## Al [I4/mmm], Ir_Al, 1.56% Ir
r²SCAN results
density of states within about 0.4 eV of the Fermi level: 0.343 states/eV per atom